Q: What does r²SCAN give for a-Hf0.5La0.39Si0.11O1.47N0.22 (remark: a learned potential made the glass)?
A: The static relative permittivity εr is 19.4.

Task: estimate the r²SCAN result for amorphous Si52N48 at 2.501 g/cm³ (remark: a learned potential made the glass).
Answer: static relative permittivity εr 8.85

Q: What does r2SCAN+rVV10 give for a-Si0.56Al0.44O0.91N0.58 (remark: a learned potential made the glass)?
A: The density (d) is 2.894 g/cc, the modulus of elasticity is 159 GPa, the ⟨CN_cation⟩ is 4.14, the mean bond length is 1.756 Å and the formation energy relative to the pure elements is -2.26 eV atom⁻¹.

Q: What does r2SCAN+rVV10 give for a-HfO2-Ta2O5-TiO2 (molar ratio 79.6:7.5:12.9) (remark: a learned potential made the glass)?
A: The density (d) is 8.705 g/cc, the modulus of elasticity is 134 GPa, the ⟨CN_cation⟩ is 6.27, the mean bond length is 2.074 Å and the formation energy relative to the pure elements is -3.57 eV atom⁻¹.

Q: What does r²SCAN give for amorphous Si74La26 oxide (remark: a learned potential made the glass)?
A: The energy of formation (E_form) is -3.131 eV atom⁻¹.

Task: estimate the r²SCAN result for amorphous Zn65Zr25In10 oxide (remark: a learned potential made the glass).
Answer: static relative permittivity εr 16.7

Q: What does r²SCAN give for a-Zn0.55Ga0.38In0.07O1.225 (remark: a learned potential made the glass)?
A: The static relative permittivity εr is 12.7.

Task: estimate the HSE06 result for a-Si0.66Y0.34O0.93N0.6 (remark: a learned potential made the glass).
Answer: calculated band gap Eg including band-tail states 4.44 eV

Q: What does r2SCAN with HSE06's shift give for a-Al2O3-ZrO2-HfO2-SiO2 (molar ratio 22:35.4:22:20.7) (remark: a learned potential made the glass)?
A: The calculated optical band gap Eg from the Tauc plot is 5.50 eV and the refractive index at 633 nm is 1.890.

Task: estimate the r2SCAN+rVV10 result for amorphous Ge12Se44Te44 (remark: a learned potential made the glass).
Answer: density (d) 4.959 g/cc, modulus of elasticity 16.8 GPa, average coordination number 2.36, mean bond length 2.567 Å and formation energy relative to the pure elements 0.000603 eV atom⁻¹

Q: What does r²SCAN give for amorphous Si70B24Sr6 oxide (remark: a learned potential made the glass)?
A: The static relative permittivity εr is 4.18.

Task: estimate the r2SCAN with HSE06's shift result for a-Ta2O5-PbO (37.4 mol% PbO, balance Ta2O5) (remark: a learned potential made the glass).
Answer: calculated optical band gap Eg from the Tauc plot 4.34 eV and refractive index at 633 nm 2.137